Simulation summary

r2SCAN+rVV10 gives a (001)-oriented surface of Sr3Ge2O7 [I4/mmm] a surface formation energy of 0.8 J/m^2.